{"compound": "H-terminated Si(100)-(2×1) (one H per dimer atom)", "system": "band of the Si-H stretch of SiH bonded to three Si (one mode per cell) at the reacting site after the step Si-H* + HfCp(NMe2)3 → Si-Hf(C5H5)(NMe2)2* + HNMe2, computational cell 1.2 nm² in area", "method": "PBEsol", "remark": "the product may have lower forms", "mean bond length ⟨r⟩ of the stretching bonds [angstrom]": 1.510}
{"compound": "reaction SiCl2OC(CH3)(CHC(CH3)(O))* → SiClOC(CH3)(CHC(CH3)(O))* + Cl* on Ni/Si-terminated NiSi(010) (axes b < a < c)", "method": "optB88-vdW//rev-vdW-DF2", "remark": "not checked against measurements", "reaction energy E_rxn, non-interacting separate adsorbates [eV]": -0.66}
{"compound": "amorphous In-Ga mixed oxide with a molar In-to-Ga ratio of 3:1", "system": "O atom (bonded to 4 In; 2.96 Å from the defect) at an O vacancy (charge 0; the missing O was bonded to 3 In; nearest metals In at 1.7 Å, In at 2.0 Å, In at 2.1 Å, In at 3.7 Å and In at 3.7 Å)", "method": "r2SCAN", "remark": "not checked against measurements; a learned potential made the glass; the structure isn't a minimum in HSE06; it may ionize in a larger cell; with the core hole its sign may differ", "initial-state O 1s core-level binding energy shift relative to the O average in the defect-free film [eV]": 0.02, "initial-state ΔBE(O 1s) vs. the same atom without the defect [eV]": 0.15}
{"compound": "gaseous SbH2(NMe2)", "system": "name: (dimethylamido)dihydridoantimony", "method": "ωB97X-D3(BJ)", "Hirshfeld charge of the antimony atom [e]": 0.29, "minimum Hirshfeld atomic charge among terminal H atoms on the central Sb [e]": -0.07, "maximum Hirshfeld charge among terminal H ligands on the Sb center [e]": -0.06, "Hirshfeld charge of the dimethylamido group [e]": -0.16}
{"compound": "amorphous In-Ga-Zn oxide (In:Ga:Zn = 2:1:1)", "system": "O atom (bonded to 1 In, 1 Ga and 1 Zn; 3.49 Å from the defect) at interstitial H (charge -1; as a hydroxyl; nearest metals Ga at 2.3 Å, Ga at 2.4 Å, Zn at 2.6 Å, Zn at 2.6 Å and Zn at 2.6 Å)", "method": "HSE06 on r2SCAN geometries", "remark": "such values missed their lab check; a learned potential made the glass; it may ionize in a larger cell; metals trap two of the electrons, and in HSE06 such forms are almost never as stable as charge +1", "¹⁷O C_Q [MHz]": 4.66}
{"compound": "gaseous Ti(OEt)4", "system": "name: tetraethoxotitanium", "method": "binary-encounter-Bethe (BEB) theory on Hartree-Fock orbitals with an ωB97M-V threshold", "remark": "not checked against measurements; Hartree-Fock's electronic state may differ from DFT's", "electron-impact ionization rate constant (Maxwellian EEDF, Te = 2 eV) [m³/s]": 3.5e-16, "electron-impact ionization rate constant (Maxwellian EEDF, Te = 3 eV) [m³/s]": 3.5e-15, "electron-impact ionization rate constant (Maxwellian EEDF, Te = 5 eV) [m³/s]": 2.8e-14, "electron-impact ionization rate constant (Maxwellian EEDF, Te = 10 eV) [m³/s]": 1.7e-13}
{"compound": "4-atom Ag cluster on the bare TiN(100) surface", "system": "unreacted adsorbed state", "method": "PBEsol", "remark": "the same calculation in r2SCAN+rVV10 missed its lab check; a larger cell may hold a lower, longer shape", "energy of the heaped or upright form less the flat-lying form [eV]": 0.57}
{"compound": "methylated amorphous SiO2 (a model of SiOCH), with 2.8 Si-CH3 and 1.4 OH per nm²", "system": "MoO2Br2 adsorbed, 1.45 nm² cell", "method": "optB88-vdW//r2SCAN+rVV10", "remark": "not checked against measurements; one patch of a glass that a learned potential made; the slab may have a lower form", "adsorption energy of the intact molecule, negative when bound [eV]": -0.85}